Computed values

DFT-r2SCAN gives a Mn atom occupying an Au lattice site (Mn_Au) in Rb4Au2SbBi (space group #38) (1/8 substitution) an a of 6.902 Å, a lattice constant b of 11.11 Å, a cell parameter along the c axis of 8.096 Å, an average nearest-neighbor distance at the 2-coordinate dopant site of 2.687 Å and a change in cell volume per atom of -0.290 %.